DFT results

Crystal	Space group	System	Theory	Remark	Result
Pt(111) surface carrying 7.5 adsorbed iodine atoms per nm², with no termination before adsorption	-	reaction HI(g) → I(surface) + 1/2 H2(g), 0.80 nm² cell	RPBE//r2SCAN+rVV10	r2SCAN+rVV10 missed its lab check; a rebuilt layer, which a real surface needn't reach; r2SCAN+rVV10's magnetism here may be an artefact	average reaction energy from zero to this coverage -0.61 eV
amorphous Al2O3 with 7.2 OH per nm²	-	reaction O-H* + MoOCl4 → O-MoOCl3* + HCl, 1.11 nm² cell	r2SCAN+rVV10	this method missed its lab check on barriers; includes a surface proton's move; one patch of a glass that a learned potential made; other bonds change too; the slab has a lower form	energy barrier with respect to the adsorbed state 0.35 eV
CH2CHCHCCH2 on the Ni/Si-terminated NiSi(010) surface (b < a < c setting)	-	-	optB88-vdW//rev-vdW-DF2	the same calculation in rev-vdW-DF2 missed its lab check	adsorption energy E_ads (negative = bound) -3.27 eV; formation energy ΔEf with respect to gaseous CH4 and H2 3.82 eV
4H-SiC(11-20), otherwise H-terminated	-	reaction PH2* → PH* + H* (decomposition of an adsorbed fragment; the group's H moves to a surface C atom that is bonded to its site) at two bonded surface atoms (Si-PH2 and bare C), 1.07 nm² cell	HSE06-D3(BJ)//r2SCAN+rVV10	r2SCAN+rVV10 missed its lab check on barriers	activation energy Ea 1.01 eV; ΔE‡_rev 1.91 eV
GaCl2(H2O)-NH2 + H2O2 reaction in water (Ga–N bond oxidation, cluster model of GaN)	-	3 further explicit waters, etchant at 1 mol/L, multistep oxidation	ωB97M-V/SMD//B3LYP-D4	this method missed its lab check; the change with temperature is unreliable; probably too high, as this functional overestimates saddles with a long O-O bond; the metal has fewer neighbors than in many solids, so may react far more easily than its film; the metal may hold too few waters; ωB97M-V's barriers on metals are below measured ones	maximum Gibbs energy rise from the reactants or any minimum to a later transition state at 80 °C 176.0 kJ/mol; log₁₀(k_TST/s⁻¹) per bond (80 °C, [etchant] = 1 M) -13.2
a-In–Ga–Zn–O with cation ratio In:Ga:Zn = 2:1:2	-	In atom (with a share of the trapped electrons; neighbours O at 2.15, 2.19, 2.32, 2.44 and 2.61 Å; nearest metal In at 2.83 Å; 2.63 Å from the defect) at interstitial H (charge -1; as a hydroxyl; nearest metals Ga at 2.3 Å, In at 2.4 Å, In at 2.6 Å, Zn at 2.7 Å and In at 2.9 Å)	r2SCAN ΔSCF	not checked against measurements; a learned potential made the glass; metals trap two of the electrons, and in HSE06 such forms are almost never as stable as charge +1; without the cell's charged background, about 0.2 eV higher per unit of positive charge	In 3d core-level binding energy shift relative to the In average in the defect-free film -0.20 eV
Cu	Fm-3m	self-supporting film (orientation (100), thickness 0.72 nm), 4 atomic layers, with 7.8 N atoms/nm² adsorbed in an ordered layer on the top face	RPBE on rescaled r2SCAN geometries	this method missed its lab check on elements' work functions	(Φ_top + Φ_bottom)/2 4.39 eV
SiO2 on Si(001) under 1.5% biaxial tension	-	Si atom (bonded to 1 H at 1.47 Å, 2 O at 1.62 to 1.75 Å and 1 Si at 2.32 Å; bonded to the added H; 0.2 Å into the Si from the interface) at interstitial H (charge +1; 0.4 Å into the amorphous SiO2 from the interface) in a stack	HSE06 ΔSCF	atoms' shifts narrowly missed their lab check; one small model of the interface; includes a wider rearrangement of the stack; the frozen core made Si's shifts 12% too large in test molecules	Si 2p core-level shift relative to the mean binding energy inside defect-free Si 2.75 eV
one Bi atom on a substrate-free 1H-WSe2 single layer with an isolated Se vacancy in the upper atomic plane of Se	-	-	HSE06+rVV10 on r2SCAN+rVV10 geometries	the same calculation in r2SCAN+rVV10 missed its lab check	E_sheet + E_free atom − E_sheet+atom at the most stable site 3.38 eV; energy at the top of the pass-through barrier, relative to the atom far from the sheet 4.30 eV; energy relative to an adatom on the pristine sheet at its deepest site -3.03 eV; relative energy of the pass-through transition state (zero: adatom on pristine sheet) 4.65 eV
clean ruthenium (0001) surface	-	reaction HBpin → C6H12BO2* + H* (by C-H scission; HBpin = pinacolborane), 1.01 nm² cell	r2SCAN+rVV10	other bonds change too	dTS(C–H) of the bond cleaved in the reaction 1.55 Å; lower bound for the imaginary normal-mode frequency of the first-order saddle point 1030 cm⁻¹
the gas-phase reaction Si(NCO)(OMe)3 → Si(OMe)3 + NCO	-	-	a collision-limit estimate on CCSD(T)//PBE0-D3(BJ)	not checked against measurements	upper bound on log10(k∞/s⁻¹) at 200 °C -40.9; upper bound on log10(k∞/s⁻¹) at 300 °C -30.5; upper bound on log10(k∞/s⁻¹) at 400 °C -23.3
Ru monomer on Mo(110) with a quarter of the first-layer atoms replaced by Ag	-	-	PBEsol	the same calculation in r2SCAN+rVV10 missed its lab check on metal adatoms; the adatom is metastable, as it's lower once it enters or rearranges the surface; the added element's arrangement is assumed	adatom adsorption energy, E_ads = E(slab+atom) − E(slab) − E(atom) -7.153 eV
wurtzite GaN	P63mc	Fe on Ga's site next to a vacancy of N, charge +3, spin 5/2, about C3v symmetry, nucleus: Ga with 4 N at 1.93 to 2.08 Å, 4.41 Å from the atom with the most spin	PBEsol on HSE06 geometries	the isotropic part lacks core polarization	isotropic hyperfine parameter a(⁶⁹Ga) 13.2 MHz; b(⁶⁹Ga) (axial hf term, A∥ = a + 2b) 2.52 MHz
Al-terminated γ-TiAl(110) surface with adsorbed Al(CH3CH(CH2)CH3)2Cl	-	-	optB88-vdW//rev-vdW-DF2	the same calculation in rev-vdW-DF2 missed its lab check; some starts fell apart, so it may be short-lived	adsorption energy E_ads (negative = bound) -1.57 eV; formation energy relative to Al(s), CH4(g), HCl(g) and H2(g) 2.20 eV
dehydrated amorphous SiO2 with strained, exposed Si sites and 1.4 free OH/nm²	-	C atom (bonded to 2 H, C and S) of intact adsorbed HexSH, coverage 0.69 per nm²	r2SCAN ΔSCF on r2SCAN+rVV10 geometries	its lab check passed, but had no case like this; one small patch, and a learned potential made the glass; the surface is metastable, as it has a lower form	C 1s XPS binding energy referred to the vacuum level of the surface before adsorption and calibrated to a single measured peak 292.14 eV
gaseous TeF3	-	name: tellurium trifluoride	ωB97M-V//ωB97X-D3(BJ)	-	change in cation energy upon geometry optimization from the neutral structure -2.22 eV; energy of the optimised anion relative to the vertically formed anion -0.29 eV
the gas-phase dissociative electron attachment e⁻ + CoI(CO)3 → CoI(CO)2⁻ + CO	-	-	B2GP-PLYP-D3(BJ)//ωB97X-D3(BJ)	not checked against measurements; a ground state's spin is unsure	0 K thermochemical limit for the reaction -0.39 eV
SiF adsorbed on Ni-terminated δ-Ni2Si(100) (axes b < a < c)	-	-	rev-vdW-DF2	-	nearest-neighbour Si_ads–Ni_surf distance 2.34 Å; shortest Si(adsorbate)–Si(surface) bond length 2.46 Å; d(F–Si) in the adsorbate 1.61 Å
amorphous HfO2 with 6.7 OH per nm²	-	reaction MoO2Cl2 → MoO2Cl* + Cl* at a full inhibitor layer of acetylacetone (enol) (bound by Hacac + OH* → C5H7O2* + H2O; 3.3 per nm²), less one molecule per cell,, 1.19 nm² cell	ωB97M-V//r2SCAN+rVV10	not checked against measurements; one patch of a glass that a learned potential made	reaction energy to the adsorbed products, relative to the separated reactants -1.43 eV
RuAl	Pm-3m	randomly located ruthenium vacancy defects (V_Ru), 6.1 per 100 lattice sites, or 12% of the Ru sites, atoms at rest, averaged over directions	PBEsol + Kubo-Greenwood	not checked against measurements	residual electrical resistivity 41.8 μΩ-cm; concentration-normalised residual resistivity of the defects 6.8 μΩ cm per % of sites
TiB2	P6/mmm	H_{i} defect, most stable site, H next to 1 B and 3 Ti	r2SCAN	-	H Bader charge -0.48 e; QTAIM atomic basin volume of H 3.2 Å3
amorphous Ga-Zn oxide (Ga:Zn = 2:1)	-	Ga atom (bonded to 4 O; 2.81 Å from the defect) at an O vacancy holding two H (charge +2; as one H on metal and a hydroxyl; the missing O was bonded to 3 Ga; nearest metals Ga at 1.6 Å, Ga at 2.0 Å, Ga at 2.3 Å, Zn at 3.1 Å and Ga at 3.2 Å)	r2SCAN	not checked against measurements; a learned potential made the glass; without the cell's charged background, about 0.2 eV higher per unit of positive charge; with the core hole its sign may differ	Ga 1s binding energy shift in the initial-state approximation, relative to the Ga mean in the pristine film -0.01 eV; initial-state gallium 1s core-electron binding energy minus that of the same atom without the defect 0.19 eV
the reaction Ti(CH3CH(CH3)O)4* + H* → Ti(CH3CH(CH3)O)3* + CH3CH(CH3)OH* on N/Ti-terminated TiN(100)	-	-	rev-vdW-DF2	this method puts whole depositions too far uphill	energy of reaction with all species adsorbed separately 1.48 eV
YRe2	P63/mmc	r2SCAN structure	r2SCAN + SOC + Boltzmann transport with a constant mean free path	not checked against measurements	[ρ(B) − ρ(0)]/ρ(0) (orbital, B ⊥ J, mean of three axes, Bλ = 100 T nm) 1.6 %; [ρ(B) − ρ(0)]/ρ(0) (orbital, B ⊥ J, mean of three axes, Bλ = 1000 T nm) 39 %; orbital Δρ/ρ (B ∥ I, three-axis average, Bℓ = 100 T nm) 0.35 %; orbital Δρ/ρ (B ∥ I, three-axis average, Bℓ = 1000 T nm) 7.4 %